Compound & Space group & System & Method & Remark & Result & experiment \\
\hline
Cd₅Ag₅Li₂ & C2/m, No. 12 & - & r2SCAN & - & total magnetic moment per atom 0.00 μ_B/atom & - \\
HgGa4Sb4Te & R3m & - & r2SCAN & - & e-ph coupling parameter for 0.05 doped holes per atom using the r²SCAN functional 0.211; logarithmic average frequency of the Eliashberg function α²F(ω) from r2SCAN with 0.05 doped holes per atom 10.6 meV; r2SCAN superconducting transition temperature from anisotropic theory with 0.05 holes per atom 0.0 K; r2SCAN-calculated critical temperature for superconductivity at a hole doping level of 0.05 per atom 0.0 K & - \\
chalcopyrite CdGeP2 & I-42d & - & r²SCAN's bands fitted to HSE06's (with spin-orbit coupling) & - & Eg used (HSE06+SOC) 1.68 eV & - \\
HfNF & P21/c & - & G₀W₀@r²SCAN (with r²SCAN's spin-orbit coupling added) & - & calculated minimum direct band gap (G0W0+SOC) 4.47 eV; calculated G0W0+SOC direct–fundamental gap difference 0.45 eV & - \\
AlInO₃ & P6₃/mmc, No. 194 & - & r²SCAN+rVV10 & - & K0 211 GPa & - \\
CuPS₃ & P4₂/mnm, No. 136 & - & r2SCAN & - & mean atomic volume 21.1 Å^3/atom & - \\
Fe13Ge2 & C2/m & (201) surface & r2SCAN & - & WF 4.26 eV & - \\
In₆Mg₆La & Immm, No. 71 & - & r2SCAN & - & phonon-limited resistivity at room temperature along the most conductive direction (r2SCAN, with any spin-orbit correction) 20.52 μΩ cm; ρph(300 K) × density 125.3 μΩ cm g/cm³ & - \\
sulvanite-type VCu₃Te₄ & - & - & derived from AMSET without the carriers' screening of phonons (r²SCAN's bands fitted to HSE06's, with spin-orbit coupling), and from the phonons' Boltzmann equation (r²SCAN+rVV10) & - & figure of merit zT at 600 K and optimal electron doping, with κl scaled from its 300 K value 0.73 & - \\
Ge₂SeS₂ & Cc, No. 9 & - & r²SCAN+rVV10 & - & total magnetic moment per atom 0.00 μ_B/atom & - \\
NiTeO4 & P21/c & - & r²SCAN+U & without scattering by spins & a-axis lattice thermal conductivity κ_lat at room temperature (r2SCAN+U, phonon BTE) 15.82 W m⁻¹ K⁻¹; b-axis lattice thermal conductivity κl at room temperature from Boltzmann transport theory at the r²SCAN+U level 16.87 W m⁻¹ K⁻¹; phonon thermal conductivity in the c direction at room temperature from the BTE with r2SCAN+U force constants 24.28 W m⁻¹ K⁻¹; phonon thermal conductivity κph in the direction where it is highest, from the Boltzmann equation with r2SCAN+U at room temperature 25.86 W m⁻¹ K⁻¹; average lattice thermal conductivity of the isotopically pure crystal at room temperature (BTE, r2SCAN+U) 20.03 W m⁻¹ K⁻¹ & - \\
Y₄SiS₃ & I4/mmm, No. 139 & - & r2SCAN & - & crystal density 4.49 g/cm3; decomposition energy ΔEd (compound minus competing phases) -9 meV atom⁻¹; cohesive energy of the solid 5.75 eV/atom; DOS(EF) 0.31 per eV per atom & - \\
IrSc₂ & Fd3̄m, No. 227 & - & r2SCAN & - & crystal density 8.12 g/cm3; decomposition energy ΔEd (compound minus competing phases) 50 meV atom⁻¹; cohesive energy of the solid 5.85 eV/atom; DOS(EF) 1.07 per eV per atom & - \\
In₃Sr₇N₂ & Cmmm, No. 65 & - & r2SCAN & - & bandwidth of hyperbolic dispersion 0.00 eV; C*ab 2; lightness index L* 69.8; red–green coordinate a* -2; b* (yellowness/blueness) 2; smallest principal value of ħω_p 1.77 eV & - \\
SnC₂O₄ & C2/c, No. 15 & - & r²SCAN+rVV10 & - & highest Γ-point phonon frequency without LO–TO splitting 1653 1/cm; scattering efficiency S of the strongest band at Raman shifts from 120 to 400 cm⁻¹ 47.0 10⁻⁹ per cm and steradian; fraction of the full spectrum's integrated Raman intensity due to the strongest line from 120 to 400 cm⁻¹ 6 %; total Raman dS/dΩ (non-LO modes, 120–400 cm⁻¹) 144.7 10⁻⁹ per cm and steradian & - \\
BaZr5O11 & P21/c & - & HSE06, on the structure from r²SCANh & - & ion-clamped dielectric constant from the HSE06 hybrid functional 3.82 & - \\
BaSiP2 & C2/c & temperature: 600, bands: hse06, carriers: holes, doping: 19 & strained cells' levels (r²SCAN, without spin-orbit coupling) & - & valence-band deformation potential 1.9 eV & - \\
AlLu₃ & P6₃/mmc, No. 194 & (112̄1) surface & r2SCAN & - & WF 3.20 eV & - \\
Zr₃P & P4₂/n, No. 86 & (110) surface & r2SCAN & - & WF 3.09 eV & - \\
Cu₃Ni₂Ba & P6/mmm, No. 191 & - & r2SCAN & - & second-largest principal plasma energy ħω_p as a fraction of the largest 0.93; flat-surface absorptance averaged over the solar spectrum 41 %; visible light transmittance of a film 200 nm thick 0.00 %; negative of the ratio of the real to the imaginary part of the permittivity at 555 nm 0.04; spectral reflectance at 555 nm 52 %; variation of reflectance R with polarisation at 555 nm 3 points & - \\
Sc₄BiTe₃ & P6₃/mmc, No. 194 & - & r2SCAN & - & ⟨ε2^inter⟩ (λ = 800–2500 nm) 16.4; average C_abs/V of a small sphere in water (λ = 700–1350 nm) 11.2 μm² per μm³; average C_abs/V of a small sphere in water (λ = 400–700 nm) 14.2 μm² per μm³ & - \\
W₂O₅ & Cmmm, No. 65 & - & r²SCANh & - & crystal density 8.11 g/cm3 & - \\
Ir₃YP & I4mm, No. 107 & - & r2SCAN & - & highest Γ-point phonon frequency without LO–TO splitting 478 1/cm; minimum optical vibrational frequency 105 1/cm; in-phase vibration frequency of Y and its periodic replicas 130.7 1/cm & - \\
Cu₂SiS₃ & Cmc2₁, No. 36 & - & HSE06 & - & calculated band gap 2.39 eV & Cu2SiS3 (phase not stated): band gap 2.56 eV \\
black P & Cmce & - & r²SCAN+rVV10 & - & total magnetic moment per atom 0.00 μ_B/atom & - \\
Ag₂SrLi₂ & P4/mmm, No. 123 & - & PBEsol & - & total magnetic moment per atom 0.00 μ_B/atom & - \\
NbMnMg₃₀O₃₂ & P4/mmm, No. 123 & - & r²SCAN+U & the magnetic order is undecided & total magnetic moment per atom 0.03 μ_B/atom & - \\
CuTi₂O₁₀P₂ & P2₁/c, No. 14 & - & r²SCAN+U & - & rigidity modulus 59 GPa; Young's modulus 147 GPa & - \\
W₃Mg₂O₈ & P6₃mc, No. 186 & - & r²SCAN+U & - & total magnetic moment per atom 0.00 μ_B/atom & - \\
B1 SrO & - & - & r2SCAN & - & lattice thermal conductivity along the most conductive direction at 600 K (BTE, r2SCAN) 5.91 W m⁻¹ K⁻¹ & - \\
Y2Rh3Ga5 & Ibam & - & r²SCAN with the coupling to phonons & - & linear specific heat coefficient γel (r2SCAN, incl. any SOC correction) 10.54 mJ/(mol K²) & - \\
Ta₂ZrN & I4/mmm, No. 139 & - & r2SCAN & - & rms Fermi velocity 5.31 10⁵ m/s; ħω_p,a 4.62 eV; intraband plasma frequency for b-axis polarisation 4.62 eV; plasma frequency for light polarized along c 3.73 eV & - \\